Crystal & Symmetry & Case & Functional & ¹⁴N nuclear quadrupole coupling constant [MHz] & Voronoi spin population of the atom [electrons] \\
\hline
beta-trisilicon tetranitride & P6$_{3}$/m & rhodium interstitial defect ($\mathrm{Rh_{i}}$), charge 0, spin 1/2, about C1 symmetry, nucleus: N with 3 Si at 1.75 Å and 1 Rh at 2.38 Å, 2.38 Å from the atom with the most spin & r²SCAN on HSE06 geometries & -1.41 & 0.025 \\
h-boron nitride & - & magnesium at the boron position adjacent to oxygen at the nitrogen position (MgB–ON), at the measured lattice, charge -1, spin 1/2, about Cs symmetry, nucleus: N with 3 B at 1.45 to 1.50 Å, 4.05 Å from the atom with the most spin, mean of 2 alike & r²SCAN on HSE06 geometries & 0.47 & 0.003 \\
wurtzite aluminium nitride & - & germanium at the aluminum position adjacent to magnesium at the aluminum position (GeAl–MgAl), charge +1, spin 1/2, about Cs symmetry, nucleus: N with 3 Al at 1.91 Å and 1 Mg at 2.20 Å, with the most spin & r²SCAN on HSE06 geometries & 4.10 & 0.528 \\
wurtzite gallium(III) nitride & - & beryllium at the gallium position adjacent to indium at the gallium position (BeGa–InGa), charge 0, spin 1/2, about C1 symmetry, nucleus: N with 4 Ga at 1.95 to 1.96 Å, 2.98 Å from the atom with the most spin & r²SCAN on HSE06 geometries & 0.26 & 0.050 \\